Computed values

Calculations on the AlAg2Sr2 (110) surface (space group Immm) with r2SCAN (remark: on (110), N next to Sr, H to Ag) yield an energy of NH3's fragments side by side in r2SCAN of -1.02 eV. Calculations on the ZrTlTe2 (0001) surface (space group P-3m1) with r2SCAN yield an adsorption energy of whole H2O in r2SCAN of -0.34 eV. Calculations on C11b PdTi2 with r2SCAN yield a density of 7.03 g/cm³, an energy above competing phases of -31 meV/atom, a cohesive energy of 4.94 eV/atom and a states at Fermi level of 0.58 per eV per atom. Calculations on OsPt15Se16 (space group Fmm2) with r2SCAN yield a density of 10.50 g/cm³, an energy above competing phases of 98 meV/atom and a cohesive energy of 4.47 eV/atom. With r²SCAN+rVV10, we obtain for Hf2SiAsTe2 (space group P-4m2) a net moment of 0.00 μB/atom. With r2SCAN, we obtain for the (11-29) surface of Mg2Zn7 (space group R-3m) a surface energy of 0.87 J/m2. Calculations on the NiY3 (031) surface (space group Pnma) with r2SCAN yield a work function of 3.38 eV. With the study of adsorption in HSE06+D4 (starting from r²SCAN's structures), we obtain for the ZrHfSb (001) surface (space group I4/mmm) an adsorption energy of H by HSE06+D4 of -0.241 eV.